First-principles data

crystal	space group	system	functional	remark	result
orthorhombic InGaP2	Pmn21	under uniaxial strain of -2% in the [100] direction	DFT (PBEsol)	-	distance from In to its farthest first-shell neighbor 2.543 Å; mean transverse strain ε_trans 0.493 %
orthorhombic Pb2Si	Imm2	-	DFT (r2SCAN)	-	DOS near EF (about ±0.2 eV) 0.168 states/eV per atom
trigonal Re2Se3Te	P3m1	lattice fixed to that of W2Se3Te	DFT (r2SCAN)	-	magnetic moment per atom 0.1 Bohr magnetons per atom
In2GaNAs2	Imm2	-	SevenNet-0 (machine-learned potential)	without LO-TO splitting	ω_max(Γ) 382 cm⁻¹
monoclinic InAlO3	Cm	ε_biax = +0.8% in the (010) plane	PET-OMAD-S (machine-learned potential)	-	volume 11 Å³ per atom
spinel cobalt rhodite	-	-	MACE-MPA-0 (machine-learned potential)	-	volume 11 Å³ per atom
orthorhombic PdNiGeSi	Pmc21	ε_biax = +2% in the (001) plane	DFT (PBE)	-	volume 15 Å³ per atom
InGa2AlO6	Cm	+1.6% biaxial strain in the (001) plane	DFT (PBEsol)	-	volume 11 Å³ per atom
orthorhombic ZrSi2CGe2	Imm2	-	vdW-DF-cx	-	theoretical E_gap 0.0 eV
orthorhombic Al2GaP2As	Imm2	-	DFT (PBEsol)	-	formation enthalpy -0.5 eV per atom
monoclinic NbW4	C2/m	-	DFT-LDA	-	DOS near EF (about ±0.2 eV) 0.409 states/eV per atom
monoclinic W2V2S7Se	Pm	lattice fixed to that of W2Mo2S7Se	HSEsol	-	theoretical E_gap 0.0 eV